## InGaZnO4 in the amorphous phase, H atom (neighbours Zn at 1.82 Å (which has 4 O), In at 1.84 Å (4 O); nearest O at 2.50 and 2.54 Å) at an O vacancy holding two H (charge 0; as two H on metals; the missing O was bonded to 2 In, 1 Ga and 1 Zn; nearest metals In at 2.1 Å, Zn at 2.2 Å, Ga at 2.3 Å, In at 2.6 Å and Zn at 3.0 Å)
HSE06 on r2SCAN geometries results
remark: such values missed their lab check, which had only other elements; a learned potential made the glass; the sign means little, as η is near 1
quadrupole coupling C_Q of ²H: 0.037 MHz
field-gradient asymmetry η: 0.92